Simulation summary

tetragonal Pt$_5$Au (space group No. 123), (0 0 1) slab by RPBE -> ΔE_H (RPBE) -0.50 eV, E$_{ads}$ of OH (RPBE) 0.48 eV, energy of adsorption of H minus that of OH using the Hammer–Hansen–Nørskov revised PBE (RPBE) functional -0.98 eV
CuMo3S4 (space group P-1), (001) surface by RPBE -> ΔE_H (RPBE) 0.36 eV, ΔE_S (RPBE) 0.46 eV, DFT-RPBE ΔΔE_ads(H − S) -0.10 eV
trigonal Ni$_2$In$_3$ (space group No. 164), (0001) slab by RPBE -> ΔE_H (RPBE) -0.01 eV, E$_{ads}$ of CO (RPBE) -0.82 eV, energy of adsorption of H minus that of CO using the Hammer–Hansen–Nørskov revised PBE (RPBE) functional 0.80 eV
MgAg2Zn (space group Fm-3m), (110) surface by RPBE (remark: relaxed again to a volume 8% larger than its try's) -> ΔE_H (RPBE) 0.21 eV, E$_{ads}$ of CO (RPBE) -0.18 eV, energy of adsorption of H minus that of CO using the Hammer–Hansen–Nørskov revised PBE (RPBE) functional 0.38 eV